Calculated properties

Task: estimate the PBEsol result for the point defect La_i (q = 0) in La3SnO2 in I4/mmm (vs. pure elements, 30 atoms/cell).
Answer: defect formation enthalpy ΔH_f 3.10 eV

Q: What does rVV10 give for the point defect V_S (q = 0) (site 3 of 8) in WMo2SnS8 in P3m1 (vs. pure elements, 36 atoms/cell) (remark: doubtful: a reported test of magnetic order or of stability may not show what is said of it)?
A: The defect formation enthalpy ΔH_f is -1.18 eV.